According to r2SCAN+rVV10, a two-dimensional crystal of PdNb2S6 (palladium niobium sulfide) (space group C2/m) (number of layers: 1) has a density of states within about 0.2 eV of the Fermi level of 0.141 states/eV per atom.
According to DFT (PBE), the (10-10) surface of ZrN (space group P63/mmc) (11.1 Å film) has a density of states within about 0.2 eV of the Fermi level of 0.404 states/eV per atom.
According to DFT-LDA, the zirconium dodecaboride(001) surface (space group Fm-3m) (film thickness 3.7 Å) has a density of states within about 0.2 eV of the Fermi level of 0.446 states/eV per atom.
At the DFT (PBEsol) level, the β1-trinickel silicide(111) surface (film thickness 8.1 Å) shows a density of states within about 0.2 eV of the Fermi level of 1.034 states/eV per atom.
According to DFT-LDA, the (11-20) surface of CoRu intermetallic (space group R-3m) (film thickness 5.2 Å) has a density of states within about 0.2 eV of the Fermi level of 1.677 states/eV per atom, a spin polarisation near the Fermi level of 0.67 % and a largest spin moment on one atom of 1.407 μB.
According to AM05, WAs (tungsten arsenide) (space group I41md) has a density of states within about 0.2 eV of the Fermi level of 0.620 states/eV per atom and a mean Fermi velocity of 4.151 10⁵ m/s.
At the revPBE level, InSn (space group C2/m) shows a density of states within about 0.2 eV of the Fermi level of 0.480 states/eV per atom and a mean Fermi velocity of 12.40 10⁵ m/s.
At the DFT (PBE) level, the CsCl-type RuTi(110) surface (film thickness 6.5 Å) shows a density of states within about 0.2 eV of the Fermi level of 0.718 states/eV per atom.
According to revPBE, the (110) surface of PtInGa intermetallic (space group F-43m) (film thickness 8.7 Å) has a density of states within about 0.2 eV of the Fermi level of 0.387 states/eV per atom.
According to DFT-LDA, NbWS4 (niobium tungsten sulfide) (space group Cm) has a density of states within about 0.2 eV of the Fermi level of 0.463 states/eV per atom.
At the DFT (PBE) level, the LiNiSSe(11-20) surface (space group P3m1) (film thickness 6.9 Å) shows a density of states within about 0.2 eV of the Fermi level of 0.520 states/eV per atom.
According to DFT (PBEsol), the (100) surface of NiAg2Cu3 (space group C2/m) (8.0 Å film) has a density of states within about 0.2 eV of the Fermi level of 0.540 states/eV per atom.